| Formula | Space group | Theory | Result |
|---|---|---|---|
| In₂Te₃ | No. 12 | r2SCAN+rVV10 | C44 9.8 GPa; C55 23.1 GPa; C66 14.2 GPa; C15 -1.9 GPa; C25 0.7 GPa; C35 1.3 GPa |
| Y₂CuB₂ | No. 65 | r2SCAN | C44 53.2 GPa; C55 44.0 GPa; C66 55.2 GPa |
| BaAg₆Si₂ | No. 123 | r2SCAN | C11 129 GPa; C12 36.5 GPa; C13 71.2 GPa; C33 112 GPa; C44 46.5 GPa; C66 18.8 GPa |
| Sr₂Mn(OH)₆ | No. 14 | r2SCAN+U | C46 1.5 GPa |